Calculated properties

A Si atom (in Cl2Si; bonded to 2 Cl, and to 2 O of the surface) of the adsorbed product of the step SiCl3* → SiCl2* + Cl* (earlier: Si2Cl6 dissociates at its bond to SiCl3; SiCl3 = trichlorosilyl) on bare monoclinic ZrO2(-111) (coverage 0.75 per nm²) was studied in PBEsol ΔSCF on r²SCAN+rVV10 geometries (remark: its lab check passed, but had no case like this; the product may have lower forms), where its Si 2p3/2 binding energy (referenced to the vacuum level of the adsorbate-free surface, calibrated to one measured line) equals 107.07 eV.
the aqueous cleavage of the Hf-O bond of HfF3-OSi(OH)3 (a cluster model of a silicate of Hf) by H2O2 (keeping its O-O bond) (3 further explicit waters, etchant at 1 mol/L, a path on which the metal first binds the new group) was studied in ωB97M-V/C-PCM//B3LYP-D4 (remark: this method missed its lab check; B3LYP-D4 and ωB97M-V disagree, so the saddle may be misplaced; the metal has fewer neighbors than in many solids, so may react far more easily than its film; the metal may hold too few waters; ωB97M-V's barriers on metals are below measured ones; forms with a further bridge, which can be much lower, were left out), where its ΔG‡ at 25 °C (maximum rise in G from the reactants or any prior minimum) equals 51.1 kJ/mol and its log10 of the Eyring rate constant per bond (s⁻¹) at 25 °C and 1 M etchant equals 3.8.
Within HSE06 on r²SCAN geometries, interstitial Tl in amorphous Al2O3 (Fermi level at mid-gap) (remark: not checked against measurements; a learned potential made the glass) is found to have an energetically favoured charge state of 1 e.
gaseous InCl2(hfac) (name: dichloro(hexafluoroacetylacetonato)indium) was studied in binary-encounter-Bethe (BEB) theory on Hartree-Fock orbitals with an ωB97M-V threshold (remark: not checked against measurements), where its ⟨σ_ion v⟩ for Maxwellian electrons at kT_e = 2 eV equals 1.9e-16 m³/s, its ⟨σ_ion v⟩ for Maxwellian electrons at kT_e = 3 eV equals 2e-15 m³/s, its ⟨σ_ion v⟩ for Maxwellian electrons at kT_e = 5 eV equals 1.7e-14 m³/s and its ⟨σ_ion v⟩ for Maxwellian electrons at kT_e = 10 eV equals 1.1e-13 m³/s.
The ligand transfer F* + SiCl3(CH3) → Cl* + SiFCl2(CH3), which hands Cl to a top In atom (originally bonded to 6 F) on InF3(01-12) (1.17 nm² cell) was studied in transition-state theory on HSE06-D3(BJ)//r²SCAN+rVV10 (remark: r2SCAN+rVV10 missed its lab check on barriers), where its log10 r (r in s⁻¹ per free site) from the gas phase at 1 Torr, 150 °C equals 2.4, its log10 r (r in s⁻¹ per free site) from the gas phase at 1 Torr, 250 °C equals 2.2, its log10 r (r in s⁻¹ per free site) from the gas phase at 1 Torr, 350 °C equals 2.0, its lg(k/s⁻¹) at 150 °C, reactant already adsorbed equals 8.7, its lg(k/s⁻¹) at 250 °C, reactant already adsorbed equals 9.5 and its lg(k/s⁻¹) at 350 °C, reactant already adsorbed equals 10.0.
Within r²SCAN+rVV10, the W(110)/Al0.67Sc0.33N(0001)/Mo(110) capacitor, listed top to bottom, with wurtzite Al0.67Sc0.33N, short-circuited (8 cation planes thick, ordered alloy with zigzag chains of the rarer cation, bcc Mo and bcc W strained to fit the film, abrupt single-domain model, polarized toward the top interface, at the interface that the polarization points away from) (remark: not checked against measurements) is found to have an interface distance d from the film's terminal cations to the electrode's first atomic layer of 2.55 angstrom, a buckling Δz of the first electrode plane of 0.29 angstrom, an areal Bader charge density of the nearer half of the electrode of 3.31 e/nm², an average Bader charge per N atom in the film's outermost N layer of -2.01 e and a furthest extent of the film's nitrogen beyond its last cation layer towards the electrode of 0.86 angstrom.
Within PBEsol, wurtzite Zn0.67Mg0.33O containing 16.7 at.% strontium relative to total cations (stress-free, one quasi-random Zn24Mg16Sr8O48 cell, uniform polarization reversal through the layered hexagonal structure) (remark: not checked against measurements) is found to have a transition-state energy for polarization switching, relative to the initial polar state of 65.6 meV per formula unit, an energy of the polarization-reversed state with respect to the starting state, for a fixed dopant arrangement of -5.3 meV per formula unit and a c-axis spontaneous polarization, half the polarization change on switching of 71.5 μC/cm².
A vacancy of O in MgO in Fm-3m (net spin 1 μB at charge +1 and 0 μB at charge 0) was studied in r2SCAN (remark: such values missed their lab check), where its emission FWHM at 0 K for electron capture in charge state +1 equals 0.67 eV and its emission FWHM at 0 K for hole capture in charge state 0 equals 0.69 eV.
Within HSE06 on r²SCAN geometries, an O atom (neighbours Ga at 1.86 Å (which has 4 O), In at 2.04 Å (5 O), In at 2.31 Å (5 O); 1.98 Å from the defect) at an O vacancy (charge +2; the missing O was bonded to 1 In and 2 Ga; nearest metals Ga at 2.2 Å, In at 2.2 Å, Ga at 2.8 Å, Zn at 3.0 Å and In at 3.1 Å) in amorphous indium gallium zinc oxide with an atomic ratio of In:Ga:Zn = 2:3:1 (remark: such values missed their lab check; a learned potential made the glass) is found to have an oxygen-17 quadrupolar coupling C_Q of 6.96 MHz and a quadrupole asymmetry parameter η of 0.10.
Within r²SCAN+rVV10 with HSE06 band edges + a hydrogenic model with r²SCAN's band mass, indium at the cadmium position (In_Cd) in cubic cadmium telluride (remark: spin-orbit coupling matters here, and is left out; this method missed its lab check) is found to have a (1+/0) charge transition level above the VBM of 1.56 eV and a (1+/0) charge transition level below the CBM of 0.01 eV. Measurements on CdTe (F-43m) find a defect level below the conduction band of 14 meV, or 0.014 eV (for In, donor, Cd site).
Within DD-RSH-CAM, calcium at the zirconium position (Ca_Zr) in HZO in P-1 (an ordered alloy) is found to have a closest calcium–oxygen distance, charge state +2 of 2.16 angstrom, a Ca off-site displacement, q = +2 of 0.24 angstrom, a closest calcium–oxygen distance, charge state +1 of 2.16 angstrom, a Ca off-site displacement, q = +1 of 0.27 angstrom, a closest calcium–oxygen distance, charge state 0 of 2.21 angstrom and a Ca off-site displacement, q = 0 of 0.21 angstrom.
Within r²SCAN+rVV10, a perovskite (BaZrO3)_8 cell with 1 H inserted interstitially and Ga occupying 1 of the Zr positions (lowest arrangement found, stress-free, space group Pm) (remark: not checked against measurements; its symmetry isn't settled) is found to have an effective coordination number (ECoN) of Zr of 6, a largest deviation of Zr from its ideal lattice site of 0.11 angstrom, a ⟨Ga–X⟩ bond length of 2.029 angstrom, a smallest nearest-neighbor distance around Ga of 1.921 angstrom, an effective coordination number (ECoN) of Ga of 5.6 and a largest deviation of Ga from its ideal lattice site of 0.19 angstrom.